Computed values

formula  space group  theory  crystallographic density Dx [g cm⁻³]  energy above the lowest-energy combination of other phases [meV per atom]  cohesive energy [eV atom⁻¹]  DOS at the Fermi level [per eV per atom]
MnCuGa  #194  DFT-r2SCAN  7.57  -2  3.51  0.28